First-principles data

Calculations on orthorhombic YAl3N4 (space group No. 47) with DFT-LDA yield a formation energy per atom of -1.47 eV atom⁻¹.